PBEsol run on monoclinic Ni3Zn2Sn2 (C2/m, No. 12) finished: minimum optical phonon frequency ω_min at the Γ point (imaginary modes negative) = 79.61 cm^-1
PET-OMat-S+D3(BJ) (machine-learned potential) run on monoclinic ordered CdAs1.5P0.5 (C2, No. 5) finished: S-wave velocity of the polycrystalline material = 1.836 km/s, θ_D^el = 211.5 K
revPBE run on trigonal GaAl2P3 (P3m1, No. 156), (11-20) facet, 7.7 Å thin film finished: CBM depth below vacuum = 4.11 eV
PBE run on tetragonal ordered Hf0.75Ti0.25O2 (I-42m, No. 121) (remark: doubtful: it includes the strain energy of another functional's geometry) finished: heat of formation = -3.32 eV atom⁻¹
PBE run on monoclinic ordered Mg0.25Cd0.25Zn0.5Te (Cm, No. 8), (0 1 0) facet, 9.0 Å thin film finished: valence band maximum below the vacuum level = 5.40 eV
revPBE run on trigonal ordered ZnS0.5Te0.5 (P3m1, No. 156), (11-20) facet, 6.1 Å thin film finished: valence band maximum below the vacuum level = 5.48 eV
PBE run on hexagonal dipalladium silicide, (10-10) facet, 17.0 Å thin film finished: mean distance to the closest neighbouring atom = 2.453 Å, geometric slab thickness excluding atomic radii = 15.41 Å, minimum interatomic distance = 2.377 Å
r2SCAN+rVV10 run on tetragonal Li3PS4 (lithium tetrathiophosphate) (I-42m, No. 121), (1 0 0) facet, 5.5 Å thin film finished: valence band maximum below the vacuum level = 5.97 eV
PBEsol run on tetragonal Al2GaN3 (I4/mmm, No. 139), O-for-N substitution (O_N) (next to 2 Al and 4 Ga), on 1 of 15 sublattice sites finished: substitutional energy = -0.74 eV
PBE+D3(BJ) run on trigonal Al2NP (P3m1, No. 156), (11-20) facet, 3.5 Å thin film finished: valence band maximum below the vacuum level = 5.71 eV
revPBE run on rhombohedral WSiC2 (R3m, No. 160), neutral antisite C on the W sublattice (C_W), 28-atom supercell finished: density of electronic states g(E) within roughly 0.4 eV on either side of the Fermi level = 0.374 states/eV per atom
PBEsol run on monoclinic SnGe2 (C2/m, No. 12) finished: atomic volume = 26.5 Å³ per atom
HSE06@PBE run on ordered Hf0.5Zr0.5O2, (010)-oriented film, thickness t ≈ 10 Å (ordered-cell indices), Se substitution at the outermost O sites finished: CBM depth below vacuum = 3.88 eV
r2SCAN run on orthorhombic Cu5AuSn2 (Amm2, No. 38), neutral vacant Au site (Va_Au), 32-atom supercell finished: density of electronic states g(E) within roughly 0.4 eV on either side of the Fermi level = 0.277 states/eV per atom
vdW-DF-cx run on In5P4Sb (R3m), (11-20) surface, 6.4 Å film finished: valence band maximum below the vacuum level = 4.98 eV
PBE run on trigonal Ag5Pb2O6 (P-31m, No. 162) finished: density of electronic states g(E) within roughly 0.4 eV on either side of the Fermi level = 0.106 states/eV per atom